DFT results

Compound  System  Method  Remark  Result
single gas-phase pair of neutral Be and Zr atoms  lowest electronic state found, interaction energy divided by the bare nuclear Coulomb repulsion  scalar-relativistic r2SCAN  not checked against measurements  screening function (0.1 Å apart) 0.476; screening function (0.125 Å apart) 0.410; screening function (0.15 Å apart) 0.356; screening function (0.2 Å apart) 0.276; screening function (0.25 Å apart) 0.223; screening function (0.3 Å apart) 0.184
an isolated pair of neutral Ar and Cr atoms  lowest electronic state found, the interaction energy over the bare nuclei's repulsion  scalar-relativistic r2SCAN  not checked against measurements  screening function (0.5 Å apart) 0.0706; screening function (0.6 Å apart) 0.0500; screening function (0.7 Å apart) 0.0347; screening function (0.8 Å apart) 0.0234; screening function (0.9 Å apart) 0.0165; screening function (1 Å apart) 0.0123
single gas-phase pair of neutral H and Ar atoms  lowest electronic state found, interaction energy divided by the bare nuclear Coulomb repulsion  scalar-relativistic r2SCAN  not checked against measurements  screening function (2 Å apart) 0.00238; screening function (2.2 Å apart) 0.00132; screening function (2.4 Å apart) 0.000674; screening function (2.6 Å apart) 0.000294
single gas-phase pair of neutral Ar and Lu atoms  lowest electronic state found, interaction energy divided by the bare nuclear Coulomb repulsion  scalar-relativistic r2SCAN  not checked against measurements  screening function (2.2 Å apart) 0.000205; screening function (2.4 Å apart) 0.000122; screening function (2.6 Å apart) 7.38e-05; screening function (2.8 Å apart) 4.61e-05; screening function (3 Å apart) 2.93e-05; screening function (3.25 Å apart) 1.62e-05
isolated system of two neutral technetium atoms  lowest electronic state found, interaction energy divided by the bare nuclear Coulomb repulsion  scalar-relativistic r2SCAN  not checked against measurements  screening function (0.3 Å apart) 0.123; screening function (0.35 Å apart) 0.0982; screening function (0.4 Å apart) 0.0787; screening function (0.45 Å apart) 0.0622; screening function (0.5 Å apart) 0.0501; screening function (0.6 Å apart) 0.0341
single gas-phase pair of neutral S and Sb atoms  lowest electronic state found, interaction energy divided by the bare nuclear Coulomb repulsion  scalar-relativistic r2SCAN  not checked against measurements  screening function (0.25 Å apart) 0.183; screening function (0.3 Å apart) 0.147; screening function (0.35 Å apart) 0.117; screening function (0.4 Å apart) 0.0941; screening function (0.45 Å apart) 0.0767; screening function (0.5 Å apart) 0.0636
single gas-phase pair of neutral F and Bi atoms  lowest electronic state found, interaction energy divided by the bare nuclear Coulomb repulsion  scalar-relativistic r2SCAN  not checked against measurements  screening function (0.25 Å apart) 0.169; screening function (0.3 Å apart) 0.131; screening function (0.35 Å apart) 0.103; screening function (0.4 Å apart) 0.0828; screening function (0.45 Å apart) 0.0672; screening function (0.5 Å apart) 0.0548
single gas-phase pair of neutral K and As atoms  lowest electronic state found, interaction energy divided by the bare nuclear Coulomb repulsion  scalar-relativistic r2SCAN  not checked against measurements  screening function (1.8 Å apart) 0.000949; screening function (2 Å apart) 0.000527; screening function (2.2 Å apart) 0.000197; screening function (2.4 Å apart) -7.06e-05; screening function (2.6 Å apart) -0.000227
single gas-phase pair of neutral O and Cs atoms  lowest electronic state found, interaction energy divided by the bare nuclear Coulomb repulsion  scalar-relativistic r2SCAN  not checked against measurements  screening function (0.5 Å apart) 0.0685; screening function (0.6 Å apart) 0.0470; screening function (0.7 Å apart) 0.0335; screening function (0.8 Å apart) 0.0240; screening function (0.9 Å apart) 0.0167; screening function (1 Å apart) 0.0111